{"formula": "Ba3Ge2Zn4(110) surface", "sg": "C2/m", "case": "12.4 Å thick layer", "xc": "r2SCAN meta-GGA", "E_vac − E_F [eV]": 3.1}
{"formula": "AgHS", "sg": "Ama2", "case": "Se substituting for S, 1 in 8", "xc": "r2SCAN meta-GGA", "unit cell dimension a [angstrom]": 6.042, "lattice parameter b [angstrom]": 6.316, "lattice parameter c [angstrom]": 5.694, "mean dopant–nearest-neighbour distance [angstrom]": 1.470, "lattice volume change on a per-atom basis [%]": 1.550}
{"formula": "AsDyORu(100) surface", "sg": "P4/nmm", "case": "4.0 Å thick layer", "xc": "SOGGA", "density of electronic states g(E) within roughly 0.2 eV on either side of the Fermi level [states/eV per atom]": 1.898, "spin polarization around the Fermi energy [%]": -80.78, "highest spin moment of any atom [μB]": 4.738}
{"formula": "Co2FeAl", "sg": "Fm-3m", "case": "Cu substituting for Fe, 12.5% Cu", "xc": "GGA-PBEsol", "density of electronic states g(E) within roughly 0.4 eV on either side of the Fermi level [states/eV per atom]": 0.519, "spin polarization around the Fermi energy [%]": -6.87, "total magnetic moment per cell [μB]": 33.89, "highest spin moment of any atom [μB]": 2.731}
{"formula": "Ru2GeSi", "sg": "Fm-3m", "case": "(110) surface, 6.3 Å film", "xc": "HSE06 hybrid DFT", "remark": "doubtful: it includes the strain energy of another functional's geometry", "E_surf [J/m^2]": 1.7}
{"formula": "BaGe2Pd", "sg": "R-3m", "xc": "r2SCAN+SOC", "density of electronic states g(E) within roughly 0.2 eV on either side of the Fermi level [states/eV per atom]": 0.340, "average Fermi velocity [10⁵ m/s]": 5.778}
{"formula": "fluorite-type PtSn2", "sg": "Fm-3m", "case": "Au substituting for Pt, 1 in 8", "xc": "r2SCAN meta-GGA", "unit cell dimension a [angstrom]": 6.514, "average bond length at the dopant site (8 nearest neighbors) [angstrom]": 2.872, "lattice volume change on a per-atom basis [%]": 1.397}
{"formula": "Ca2BiTaO6", "sg": "R-3", "case": "neutral Ca vacancy, 30-atom cell", "xc": "GAM", "computed largest E_g near the Fermi energy [eV]": 1.798, "computed HOMO-LUMO gap [eV]": 0.849}
{"formula": "Ca2AgSi3", "sg": "Fmmm", "xc": "rMS-RPBEl", "density of electronic states g(E) within roughly 0.4 eV on either side of the Fermi level [states/eV per atom]": 0.198}
{"formula": "Bi2SSe2(001) surface", "sg": "Pnma", "case": "11.2 Å thick layer", "xc": "HSE06 hybrid DFT", "computed smallest valence-to-conduction band gap at the same k-point [eV]": 2.024}
{"formula": "CaF2", "sg": "Pnma", "case": "Na substituting for Ca, 1 in 8", "xc": "GGA-PBEsol", "total magnetic moment per cell [μB]": 1, "highest spin moment of any atom [μB]": 0.137}
{"formula": "zinc monoxide", "case": "substitutional Zr impurity at the Zn site (Zr_Zn), 1/18 substitution", "xc": "SCAN", "computed largest E_g near the Fermi energy [eV]": 1.194, "computed HOMO-LUMO gap [eV]": 0.000, "measured": "undoped ZnO (P63mc): band gap = 3.3 eV (298 K)"}